ωB97M-V//ωB97X-D3(BJ) gives the gas-phase dissociative ionization e⁻ + Co(NMe2) → Co + NMe2⁺ + 2 e⁻ (remark: not checked against measurements; a ground state's spin is unsure; spin-contaminated; the ion is taken intact, though it has a lower isomer) a thermochemical threshold energy at 0 K of 11.24 eV.

r2SCAN on r2SCAN+rVV10 geometries predicts that one Ar atom in a-HfSiO₄ (lowest-energy solute site in one amorphous cell, centred 2.76 Å from the nearest atom of the solute-free host, minimum solute–host separation r(Ar–O) = 2.81 Å) (remark: not checked against measurements; a learned potential made the glass) has a solution energy (from the free gas, negative if bound) of 0.23 eV.